Simulation summary

compound; space group; case; functional; remark; result
tetragonal perovskite strontium hafnate; -; N_{O}, site 4a at 0 0 0.25, in the growth that favours it most; r2SCAN with HSE06 band edges; The perfect crystal gains by a distortion that a defect or a carrier set off in another calculation, so it is probably unstable at 0 K, and these numbers are for the undistorted form; midgap formation energy 1.05 eV
BaV8O21; P-1; Mo_{V}, site 2i at 0.46 0.18 0.08; r2SCAN with HSE06 band edges; further charges may be stable; donor ionization energy (+/0) 0.12 eV
Hf6IrSb2; P-62m; -; r2SCAN; -; "main component V_zz of the EFG tensor at Ir 41.6 ×10²¹ V/m²; η_Q(Ir) 0.00; unsigned quadrupole coupling constant (QCC) of Ir 822 MHz; maximum iridium nuclear quadrupole resonance (NQR) frequency 411 MHz"
Cs2PdI6; Fm-3m; holes; HSE06 + spin-orbit coupling; -; "absolute Seebeck coefficient S(T = 300 K) at doping level N = 1e+18 cm⁻³ 599 μV K⁻¹; absolute Seebeck coefficient S(T = 300 K) at doping level N = 1e+19 cm⁻³ 403 μV K⁻¹; absolute Seebeck coefficient S(T = 300 K) at doping level N = 1e+20 cm⁻³ 218 μV K⁻¹; absolute Seebeck coefficient S(T = 300 K) at doping level N = 1e+21 cm⁻³ 90 μV K⁻¹"
K2CrHf2Se6; C2/m; -; r2SCAN+rVV10 shifted to the HSE06 gap; -; direct absorption coefficient at 589 nm 9.9 per μm
Li2AuVO2; P-3m1; -; r2SCAN; -; "main component V_zz of the EFG tensor at Au 38.1 ×10²¹ V/m²; η_Q(Au) 0.01; unsigned quadrupole coupling constant (QCC) of Au 503 MHz; maximum gold nuclear quadrupole resonance (NQR) frequency 252 MHz"
cubic antiperovskite Sr3BiN; -; Va_{Bi}; DD-RSH-CAM; further charges may be stable; "(2+/+) defect level above the top of the valence band 0.19 eV; (2+/+) defect level below the bottom of the conduction band 0.77 eV; (+/0) defect level above the top of the valence band 0.96 eV; donor ionization energy (+/0) 0.00 eV"
Ni7Pd5; C2/m; -; r2SCAN + spin-orbit coupling; -; "magnetocrystalline anisotropy constant 0.69 MJ/m³; E_MAE 0.093 meV per magnetic atom; magnetic anisotropy field H_K 3.0 T; hardness parameter κ 1.63; BH_max limit 65 kJ/m³"
Ag2OsBr6; R-3; -; r2SCAN+rVV10; -; "main component V_zz of the EFG tensor at Os 30.3 ×10²¹ V/m²; η_Q(Os) 0.46; unsigned quadrupole coupling constant (QCC) of Os 631 MHz; maximum osmium nuclear quadrupole resonance (NQR) frequency 327 MHz"
AgTeO3; P21/m; Va_{Te}; HSE06; -; "acceptor ionization energy (0/-) 0.65 eV; (0/-) defect level below the bottom of the conduction band 2.04 eV; (-/2-) defect level above the top of the valence band 1.17 eV; (-/2-) defect level below the bottom of the conduction band 1.52 eV; (2-/3-) defect level above the top of the valence band 1.70 eV; (2-/3-) defect level below the bottom of the conduction band 0.99 eV"
SrCu3P2; C2/m; -; r2SCAN; -; "bulk modulus 70.7 GPa; universal anisotropy 0.40"
Fe3Co4Ge2; P-3m1; -; r2SCAN + spin-orbit coupling; -; "magnetocrystalline anisotropy constant 0.33 MJ/m³; E_MAE 0.031 meV per magnetic atom; magnetic anisotropy field H_K 0.51 T; hardness parameter κ 0.40; BH_max limit 450 kJ/m³"
Ni4IrPt4; I4/mmm; -; r2SCAN + spin-orbit coupling; -; "orbital moment per Ni atom (M ∥ c) 0.039 Bohr magnetons; orbital moment per Ir atom (M ∥ c) 0.136 Bohr magnetons; orbital moment per Pt atom (M ∥ c) 0.097 Bohr magnetons; Ni orbital moment for magnetization along the a axis 0.004 Bohr magnetons; Ir orbital moment for magnetization along the a axis 0.209 Bohr magnetons; Pt orbital moment for magnetization along the a axis 0.106 Bohr magnetons"
BaZnTe2O7; Ama2; C_{O}, site 4b at 0.25 0.48 0.97, in the growth that favours it most; r2SCAN with HSE06 band edges; further charges may be stable; "energy of formation for net charge +3 with the electron chemical potential at the VBM -0.39 eV; energy of formation for net charge +2 with the electron chemical potential at the VBM 1.07 eV; energy of formation for net charge +1 with the electron chemical potential at the VBM 3.62 eV"
K6Na3GaSb4; P63/mmc; C_{Sb}, site 6h at 0.48 0.96 0.25; DD-RSH-CAM; -; "(2+/+) defect level above the top of the valence band 0.56 eV; (2+/+) defect level below the bottom of the conduction band 1.16 eV; (+/0) defect level above the top of the valence band 0.66 eV; donor ionization energy (+/0) 1.06 eV; acceptor ionization energy (0/-) 1.36 eV; (0/-) defect level below the bottom of the conduction band 0.36 eV"
Cd2B2O5; P-1; Ge on B's site, site 2i at 0.33 0.33 0.66, in the growth that favours it most; r2SCAN with HSE06 band edges; -; energy of formation for net charge +1 with the electron chemical potential at the VBM -1.41 eV
FeNi9Cu2; P4/mmm; -; r2SCAN + spin-orbit coupling; -; "orbital moment per Fe atom (M ∥ c) 0.051 Bohr magnetons; Fe orbital moment for magnetization along the a axis 0.050 Bohr magnetons"
Pd2Ge(10-10) contact to ZnO(10-10); -; -; r2SCAN+rVV10 with HSE06 band edges; this method failed a lab check: a barrier's change between two metals on one substrate; "n-type Schottky barrier height 0.22 eV; p-type Schottky barrier height 2.30 eV"
Tl3BO3 (thallium(I) orthoborate); P63/m; at 300 K; r2SCAN; -; "lattice thermal conductivity 0.95 W/(m K); lattice thermal conductivity κ_l in the absence of isotopic disorder 0.96 W/(m K); lattice thermal conductivity κ_L for 100 nm grains 0.83 W/(m K); phonon thermal diffusivity 0.59 mm²/s; C_v-weighted anharmonic phonon linewidth as % of frequency 5.7"
Ba4AgAuO; Cmcm; -; r2SCAN; -; "main component V_zz of the EFG tensor at Au 13.6 ×10²¹ V/m²; η_Q(Au) 0.98; unsigned quadrupole coupling constant (QCC) of Au 179 MHz; maximum gold nuclear quadrupole resonance (NQR) frequency 103 MHz"
Y2CoNi; P21/m; -; r2SCAN; -; Curie-Weiss temperature θ_CW -22 K
Cs3Ag2O4; Cmcm; -; r2SCAN shifted to the HSE06 gap; -; direct absorption coefficient at 589 nm 9.2 per μm
NaScSi2O6 pyroxene; -; conduction-band electrons; HSE06 + spin-orbit coupling; The electrons are so heavy that they may hop rather than move in bands, which the calculation assumes; "(S²σ/τ)_max at T = 300 K 14 ×10¹⁰ W/(m K² s); (S²σ/τ)_max at T = 600 K 21 ×10¹⁰ W/(m K² s); (S²σ/τ)_max at T = 900 K 22 ×10¹⁰ W/(m K² s)"
LiInMo3O8; P3m1; Nb_{Mo}, in the growth that favours it most; r2SCAN with HSE06 band edges; -; "energy of formation for net charge +1 with the electron chemical potential at the VBM 0.09 eV; energy of formation for net charge 0 with the electron chemical potential at the VBM 1.05 eV; energy of formation for net charge -1 with the electron chemical potential at the VBM 2.67 eV"
orthorhombic perovskite AlScO₃; -; substitutional Eu impurity at the Sc site, in the growth that favours it most; r2SCAN with HSE06 band edges; -; "energy of formation for net charge +1 with the electron chemical potential at the VBM 0.07 eV; energy of formation for net charge 0 with the electron chemical potential at the VBM 0.89 eV"
Zr3Fe8Ir; R3m; -; r2SCAN; -; "main component V_zz of the EFG tensor at Ir -0.77 ×10²¹ V/m²; η_Q(Ir) 0.00; unsigned quadrupole coupling constant (QCC) of Ir 15.2 MHz; maximum iridium nuclear quadrupole resonance (NQR) frequency 7.60 MHz"
TiRuRhPt; Pmmm; -; r2SCAN; -; main component V_zz of the EFG tensor at Ru -2.62 ×10²¹ V/m²
TaAuZn2; P4/mmm; Au-197 Moessbauer spectrometry; r2SCAN; -; "Au Mössbauer ΔE_Q 0.80 mm/s; main component V_zz of the EFG tensor at Au 7.58 ×10²¹ V/m²; η_Q(Au) 0.00"
high-barium disilicate; -; at 300 K; r2SCAN; -; "heat-carrier mean free path (median) 2.0 nm; median phonon lifetime (heat-carrying modes) 1.1 ps"
Sn2O(CN2) (tin(II) oxide carbodiimide); Pccn; -; HSE06 + spin-orbit coupling; -; carrier concentration n = p in the undoped material at 900 K 2.6e+14 per cm³
Li2UBr6; P-31c; -; r2SCAN+rVV10; -; "valence band edge splitting ΔE_v between spin channels 1.50 eV; width of the fully spin-polarized energy window above the CBM 0.80 eV"
LuB2 on β-Ga2O3(010); -; -; r2SCAN; -; interface energy per unit area -1.91 J/m²